shorted Hf₀.₅Zr₀.₅O₂-based FeCAP (Pca21 phase, (001) orientation) with CoSi₂(001) electrodes terminated by silicon, 8 cation planes thick, ordered alloy, fluorite-type CoSi2 strained to fit the film, abrupt single-domain model, polarization counted from cubic fluorite, with 1/2 O removed and 1/2 N added for each outermost cation at its top interface by r²SCAN+rVV10 (remark: not checked against measurements; the electrode is strained by up to 5.1%; such voltages were far off in lab checks, mostly with the wrong sign) => built-in voltage (top electron barrier minus bottom, at zero displacement field) 0.21 V
wurtzite-phase Al₀.₆₇Sc₀.₃₃N(0001) layer between two molybdenum (110) contacts held at the same potential, 8 cation planes thick, ordered alloy with zigzag chains of the rarer cation, bcc Mo strained to fit the film, abrupt single-domain model, with Hf in place of all the outermost cations at its top interface by LDA on r²SCAN+rVV10 geometries (remark: not checked against measurements; such voltages were far off in lab checks, mostly with the wrong sign) => built-in voltage (top electron barrier minus bottom, at zero displacement field) -0.15 V
ferroelectric Pca2_1 Hf₀.₅Zr₀.₅O₂(001) film sandwiched between Mo(110) electrodes under short-circuit conditions, 8-cation-layer film, cation-ordered, strained bcc Mo electrodes matching the film, abrupt single domain, cubic fluorite taken as zero polarization, Ru in place of Mo in the top electrode's first plane by TASK on r²SCAN+rVV10 geometries (remark: not checked against measurements; an electrode reconstructed; such voltages were far off in lab checks, mostly with the wrong sign) => built-in voltage (top electron barrier minus bottom, at zero displacement field) 0.63 V
a shorted capacitor of polar (Pca21) Hf0.5Zr0.5O2 (001) between W(110) electrodes, 8 cation planes thick, ordered alloy, bcc W strained to fit the film, abrupt single-domain model, polarization counted from cubic fluorite, with Ta in place of the metal of the electrode's first plane at its top interface by TASK on r²SCAN+rVV10 geometries (remark: not checked against measurements; such voltages were far off in lab checks, mostly with the wrong sign) => built-in voltage (top electron barrier minus bottom, at zero displacement field) -0.41 V